DFT results

crystal & space group & system & theory & result \\
\hline
rock-salt CdS & - & -1% biaxial strain in the (001) plane & PET-OMat-S (machine-learned potential) & energy relative to the unstrained cell 1.718 meV/atom; mean in-plane stress, positive in tension -1.336 GPa \\
BaSb$_2$Al$_2$O$_7$ & R32 & +1.2% uniaxial strain along [11-20] & DFT-PBEsol & energy relative to the unstrained cell 0.625 meV/atom; uniaxial stress, positive in tension 0.996 GPa \\